formula  space group  case  functional  result
Al2La5(101) surface  Ibam  -  r²SCAN  work function φ 3.05 eV
AlFeCo2(210) surface  Fm-3m  -  r²SCAN  surface energy σ 2.77 J m-2
Sr5W3O14  Aea2  In on Sr's site  the study of a defect in HSE06 (with r²SCAN's lattice and size correction)  donor ionisation energy EC − ED calculated with HSE06 0.68 eV; deepest defect level from the nearest band edge (HSE06) 0.68 eV
MoZr2Si2  P4/mbm  -  r²SCAN  net magnetization 0.00 μB per atom
K2B4O5(OH)4·H2O  P-1  -  GW (G₀W₀@r²SCAN)  theoretical energy gap 8.93 eV
VLi4S4  Pnma  -  r²SCAN+rVV10  formation energy -1.32 eV atom⁻¹
Au3Y3Sb4  I-43d  -  r²SCAN+rVV10  formation energy -0.94 eV atom⁻¹
VTi4Si3(210) surface  I4/mcm  -  r²SCAN  surface energy σ 2.47 J m-2
Cu7PS6  P213  -  DD-r²SCANH with spin-orbit coupling  theoretical energy gap 1.77 eV
NaRb2H3SeO6  R3  spin-unpolarized  r²SCAN  cell volume per atom 12.4 A^3/atom
Ga7AlSb8  F-43m  (311) surface  r²SCAN  surface energy σ 0.64 J m-2
yttrium hexacyanocobaltate (YCo(CN)6)  P63/mmc  (11-20)-oriented surface, spin-unpolarized  LDA  surface energy σ 0.79 J m-2